DFT results

| Formula | System | Functional | Remark | Initial-state O 1s core-level binding energy shift relative to the O average in the defect-free film [eV] | O 1s binding energy shift in the initial-state approximation, relative to the same atom without the defect [eV] |
|---|---|---|---|---|---|
| amorphous In-Ga-Zn oxide (In:Ga:Zn = 5:1:3) | O atom (bonded to 3 In and 1 Zn; 2.60 Å from the defect) at an O vacancy holding one H (charge +1; as H on metal; the missing O was bonded to 3 In and 1 Zn; nearest metals Zn at 1.6 Å, In at 2.1 Å, In at 2.6 Å, Zn at 3.0 Å and In at 3.0 Å) | r²SCAN | not checked against measurements; a learned potential made the glass; without the cell's charged background, about 0.2 eV higher per unit of positive charge; with the core hole its sign may differ | 0.31 | 0.43 |
| a-In–Ga–Zn–O with cation ratio In:Ga:Zn = 3:2:1 | O atom (neighbours Zn at 1.95 Å (which has 5 O), In at 2.02 Å (5 O), In at 2.34 Å (6 O); 1.89 Å from the defect) at an O vacancy (charge +2; the missing O was bonded to 3 In and 1 Ga; nearest metals In at 2.1 Å, In at 2.5 Å, In at 2.5 Å, Ga at 2.8 Å and Ga at 3.7 Å) | r²SCAN | not checked against measurements; a learned potential made the glass; without the cell's charged background, about 0.2 eV higher per unit of positive charge; with the core hole its sign may differ | -0.38 | -0.43 |